Calculated properties

At the binary-encounter-Bethe (BEB) theory on G0W0 levels//ωB97X-D3(BJ) level, gaseous BBr3(OMe2) (name: tribromo(dimethyl ether)boron) (remark: not checked against measurements) shows a k$_{ion}$ (Maxwellian electrons, k$_{BT}$ = 2 eV) of 8.3e-16 m³/s, a k$_{ion}$ (Maxwellian electrons, k$_{BT}$ = 3 eV) of 6.3e-15 m³/s, a k$_{ion}$ (Maxwellian electrons, k$_{BT}$ = 5 eV) of 3.8e-14 m³/s and a k$_{ion}$ (Maxwellian electrons, k$_{BT}$ = 10 eV) of 1.8e-13 m³/s.
At the binary-encounter-Bethe (BEB) theory on G0W0 levels//ωB97X-D3(BJ) level, gaseous Ru(NH3) (name: ammineruthenium) (remark: not checked against measurements; a ground state's spin is unsure) shows a k$_{ion}$ (Maxwellian electrons, k$_{BT}$ = 2 eV) of 3.9e-15 m³/s, a k$_{ion}$ (Maxwellian electrons, k$_{BT}$ = 3 eV) of 1.4e-14 m³/s, a k$_{ion}$ (Maxwellian electrons, k$_{BT}$ = 5 eV) of 4.5e-14 m³/s and a k$_{ion}$ (Maxwellian electrons, k$_{BT}$ = 10 eV) of 1.4e-13 m³/s.